Simulation summary

r²SCAN run on LiSbWO6 (Imma) (remark: doubtful) finished: mean electron effective mass = 2.01 m_e
PBE+D3(BJ) run on InGa3Se3S (#156), biaxially strained by +2.25% in the (0001) plane, cell otherwise fixed finished: mean electron effective mass = 0.11 m_e
r²SCAN+D3(BJ) run on AlB3N4 (Imm2), at 1.5 GPa finished: mean electron effective mass = 0.64 m_e
rVV10 run on Mo2S2SeTe (#156), biaxially strained by -0.5% in the (0001) plane (remark: doubtful) finished: mean electron effective mass = 0.69 m_e
PBEsol run on SrCaO2 (P-6m2), +1% uniaxial strain along [1-100] (remark: doubtful) finished: mean electron effective mass = 0.74 m_e
rev-vdW-DF2 run on α-GeSe (#62), +1.5% [001] uniaxial strain, lateral dimensions fixed finished: mean electron effective mass = 0.25 m_e
PBEsol run on Na6SnWO8 (#3), biaxially strained by +2.4% in the (001) plane, cell otherwise fixed finished: mean electron effective mass = 0.72 m_e
mBJ run on pseudocubic CdIn2Se4, biaxially strained by -0.5% in the (001) plane finished: mean electron effective mass = 0.21 m_e; vs experimental value: unstrained CdIn2Se4 (α, P-42m): electron mass = 0.15 m_e (300 K, thermoelectric power)
LAK run on AlB5N6 (#38), P = 6 GPa finished: mean electron effective mass = 0.50 m_e
PBE+D3(BJ) run on CdInAlO4 (#160), biaxially strained by +1.5% in the (0001) plane finished: mean electron effective mass = 0.22 m_e
LDA run on α-Si3N4 (P31c) finished: mean electron effective mass = 0.69 m_e; vs experimental value: Si3N4 (amorphous): electron mass = 0.5 m_e (film, approximate value)
PBE run on Hf3Zr3N4O6 (#8), shear strain of +0.75% between the [001] and [100] directions finished: mean electron effective mass = 1.05 m_e
LDA run on AgTaO3 (#221), biaxially strained by -3% in the (001) plane, cell otherwise fixed finished: mean electron effective mass = 0.34 m_e
PBE run on Zn2Sn2P3As (#5), biaxially strained by +1% in the (010) plane finished: mean electron effective mass = 0.03 m_e
PBEsol run on MgZnW2O8 (P2), +1% biaxial strain in the (001) plane finished: mean electron effective mass = 1.51 m_e
LDA run on beta-quartz SiO2, -0.75% uniaxial deformation along [1-100] finished: mean electron effective mass = 0.53 m_e; vs experimental value: SiO2 (amorphous): electron mass = 0.5 m_e (film, tunnelling effective mass, thermally grown thin oxide, Fowler-Nordheim tunnelling)
GLLB-SC run on Ge3TiO8 (#71) (remark: doubtful) finished: mean electron effective mass = 0.59 m_e
SCAN run on Ta3NbO10 (Pmm2), +4.5% uniaxial strain along [001] finished: mean electron effective mass = 0.62 m_e
PBE+D3(BJ) run on SnSi4C5 (#160) finished: mean electron effective mass = 0.37 m_e
PBE+U run on InVO4 (I41/a) finished: mean electron effective mass = 1.11 m_e
PBE+D3(BJ) run on Mo2Se3Te (#31) (remark: doubtful) finished: mean electron effective mass = 0.50 m_e
PBE run on Cd6S5Se (#8) finished: mean electron effective mass = 0.12 m_e
WC run on BiSb5Se9, sheet, +2.4% uniaxial strain in its plane, at right angles to a shortest lattice vector finished: mean electron effective mass = 0.11 m_e
r²SCAN run on GeBiSb3Se7 (#156) (remark: doubtful: the gap is so narrow that the bands may be inverted) finished: mean electron effective mass = 0.13 m_e